Simulation summary

amorphous InGaZnO₄ (a-InGaZnO₄), O atom (neighbours Ga at 1.80 Å (which has 4 O), Zn at 1.99 Å (4 O), Zn at 2.04 Å (5 O)), defect-free quenched model 1 in its rearranged, lower-energy state, convolved with a 1 eV broadening function, energy axis calibrated on the observed ZnO peak by r2SCAN with half a core hole (remark: such values missed their lab check; a learned potential made the glass) -> O K-edge absorption onset at a cross section of 0.25 Mb 531.70 eV, O K-edge XAS centroid (528–548 eV) 538.89 eV, O K-edge XAS peak position (1st of 3 peaks) 534.0 eV, O K-edge absorption peak energy (2nd of 3 peaks) 536.6 eV, oxygen K-edge NEXAFS peak position (3rd peak out of 3) 538.5 eV